First-principles data

Compound, Theory, Result
"Se for Si in plane 2 (site 1, with 4 Si as neighbours) at a contact of amorphous Ti0.50Si0.50 on Si, sample 20", "r2SCAN (our DFT code, unrelaxed)", impurity segregation energy from the bulk -0.733 eV; shift in the Schottky barrier for electrons -0.600 eV
"Al-for-Si substitution at plane 3, site 4 (4-fold coordinated by Si) in a-Ti0.50Si0.50-on-Si contact sample 17", "r2SCAN (VASP, relaxed)", impurity segregation energy from the bulk -1.28 eV; shift in the Schottky barrier for electrons 0.400 eV; added volume ΔV from the dopant -1.56 Å³